Calculated properties

compound, symmetry, case, method, remark, result
Zr monomer at a close-packed step on Pt(100), -, -, transition-state theory on PBEsol with r2SCAN+rVV10's prefactor, "the same calculation in r2SCAN+rVV10 missed its lab check on barriers; the adatom is metastable, as it's lower once it enters or rearranges the surface; the prefactor is assumed, and may be tenfold off", rate per path of descending the step by exchange (25 °C) 1700 s⁻¹; rate per path of descending the step by exchange (100 °C) 120000 s⁻¹; rate per path of descending the step by exchange (250 °C) 1.6e+07 s⁻¹; rate per path of descending the step by exchange (400 °C) 2.4e+08 s⁻¹
C1 Zr1, No. 225, "Ni replacing C (NiC), rich limits set by the pure elements or spontaneous vacancies, ignoring other compounds", PBEsol on r2SCAN geometries, not checked against measurements, "solution energy (Zr-rich, Ni from bulk Ni) 1.96 eV; solution energy (C-rich, Ni from bulk Ni) 2.92 eV"
"amorphous multicomponent oxide with In, Ga and Zn cations in a mole ratio of 1:2:1", -, "Ga atom (bonded to 4 O; 3.01 Å from the defect) at an O vacancy holding one H (charge +1; as H on metal; the missing O was bonded to 2 Ga and 1 Zn; nearest metals Ga at 1.7 Å, Zn at 2.2 Å, Ga at 2.9 Å, Ga at 3.0 Å and Zn at 3.3 Å)", DFT (r2SCAN), such values missed their lab check; a learned potential made the glass; includes a lasting rearrangement of the glass, quadrupole coupling C_Q of ⁷¹Ga -20.4 MHz; field-gradient asymmetry η 0.66
Br-doped Cu Σ5 (310)[001] symmetric tilt grain boundary (fcc), -, "substituting for Cu 2.1 Å from the boundary plane, one solute atom per 0.81 nm²", DFT (r2SCAN), this method missed its lab check, segregation energy from a substitutional site in bulk Cu (negative if bound) -0.65 eV
monoclinic ZrO2, No. 14, "S replacing O (SO), charge +3, spin 1/2, on the O site with 3 Zr at a mean 2.09 Å, about C1 symmetry, nucleus: Zr with 6 O at 2.03 to 2.30 Å and 1 S at 2.98 Å, 2.98 Å from the atom with the most spin", DD-PBE0 on HSE06 geometries, this charge is never the stable one, quadrupole coupling eQVzz/h of ⁹¹Zr -62.4 MHz; net spin on the atom (in its Voronoi cell) 0.025 electrons
Ge at the Σ7 (0001) twist grain boundary in hcp Ru, -, one solute atom per 1.33 nm², DFT (r2SCAN), only its sign was checked against measurements, Rice-Wang change in the work of separation per solute atom (negative if embrittling) (solute at its most stable site on either fracture surface) -1.01 eV; change in the work of separation per area (solute at its most stable site on either fracture surface) -0.12 J/m²
Hf(NEtMe)4 adsorbed on a free monolayer of WS2, -, "coverage 0.72 per nm², intact", HSE06-D3//r2SCAN+rVV10, not checked against measurements, adsorption energy (negative if bound) -1.32 eV
amorphous In-Zn oxide (In:Zn = 1:5), -, "Zn atom (bonded to 5 O at 1.94 to 2.21 Å), defect-free, quenched sample 4", LAK on r2SCAN geometries, such values missed their lab check; a learned potential made the glass, quadrupole coupling C_Q of ⁶⁷Zn -18.7 MHz
amorphous Ga-Zn oxide (Ga:Zn = 2:1), -, metal with a share of the trapped electrons at an O vacancy holding one H (charge -1; with two electrons trapped on metals), LAK on r2SCAN geometries, such values missed their lab check; a learned potential made the glass; some sites may ionize in a larger cell; some sites include a lasting rearrangement of the glass, size of the quadrupole coupling C_Q of ⁷¹Ga (highest of 40 sites where that is Ga) 43.3 MHz; scatter (1σ) of the size of the quadrupole coupling C_Q of ⁷¹Ga (over 40 sites where that is Ga) 6.6 MHz; size of the quadrupole coupling C_Q of ⁷¹Ga (mean over the 3 sites where it's bonded to 2 O and 1 H) 33.7 MHz; size of the quadrupole coupling C_Q of ⁷¹Ga (mean over the 32 sites where it's bonded to 3 O) 25.3 MHz; size of the quadrupole coupling C_Q of ⁷¹Ga (mean over the 3 sites where it's bonded to 3 O and 1 H) 23.1 MHz
substitutional titanium on an molybdenum site in a-Mo2C, -, mean over sites, RPBE on r2SCAN geometries, not checked against measurements; a learned potential made the glass; sites were chosen for an easy hop of the host's atom, binding energy to a neighbouring Mo vacancy (positive if they attract) 0.09 eV; barrier to hop into a neighbouring Mo vacancy 0.62 eV; activation energy of the vacancy hop relative to Mo's own (barrier difference less binding) -0.45 eV
[Zr(C5H8NO4)(OH)3(H2O)](aq), -, "distorted octahedral, singlet, ligand bound by 2 carboxyl O, protonated at amine N; ligand, in any protonation state: L-glutamate", B3LYP-D4/C-PCM with no outer waters, -, shortest bond length from Zr to the ligand's carboxyl O 2.170 Å; longest bond length from Zr to the ligand's carboxyl O 2.200 Å; shortest bond length from Zr to hydroxide 1.993 Å; longest bond length from Zr to hydroxide 2.052 Å; bond length from Zr to water 2.333 Å
fragmentation SiF3N(CH3)2(a) → N(CH3)2(a) + SiF3(a) on (210)-oriented HfSi with silicon termination (axis convention b < c < a), -, -, harmonic transition-state theory on RPBE//rev-vdW-DF2, "DFT didn't follow the whole path; the reactant is unbound in this method, so this means little", log10 of the forward rate constant in s⁻¹ (200 °C) 6.5; log10 of the forward rate constant in s⁻¹ (300 °C) 7.6; log10 of the forward rate constant in s⁻¹ (400 °C) 8.3
polar orthorhombic (Pca21) HfO2 with Ce on 6.25% of the cation sites, -, "clamped to the polar phase's (001) plane at +3% biaxial strain, in its own lowest orientation, one quasi-random Hf30Ce2O64 cell", r2SCAN+rVV10, not checked against measurements, energy relative to the polar Pca21 film -23.0 meV per formula unit
Hf1 O4 Zr1, No. 7, "Sr replacing Hf (SrHf), net spin 0 μB at charge 0 and 1 μB at charge -1", DFT (r2SCAN), one charge is never the lowest (negative U); from an extrapolated curve; such values missed their lab check, "relaxation energy (charge 0, from the geometry of charge -1) 1.32 eV; Huang Rhys factor (charge 0, from the geometry of charge -1) 35; relaxation energy (charge -1, from the geometry of charge 0) 3.90 eV; Huang Rhys factor (charge -1, from the geometry of charge 0) 170"
2H-MoTe2, No. 194, "Ge replacing Mo (GeMo), with the pure elements as reservoirs", rev-vdW-DF2 with HSE06 band edges, not checked against measurements, formation energy with Fermi level in mid gap 2.80 eV; most stable charge with Fermi level in mid gap -1 e
"amorphous multicomponent oxide with In, Ga and Zn cations in a mole ratio of 3:2:1", -, "O atom (neighbours Ga at 1.85 Å (which has 4 O), In at 2.19 Å (6 O), In at 2.22 Å (4 O); 3.24 Å from the defect) at an O vacancy (charge 0; the missing O was bonded to 3 In and 1 Zn; nearest metals In at 1.9 Å, Zn at 1.9 Å, In at 2.1 Å, In at 3.2 Å and Zn at 3.5 Å)", LAK with a full core hole on r2SCAN geometries, such values missed their lab check; a learned potential made the glass; it may ionize in a larger cell, shift of the onset of the O K-edge absorption (relative to the same atom without the defect) -0.10 eV; shift of the centroid of the O K-edge absorption (relative to the same atom without the defect) 0.04 eV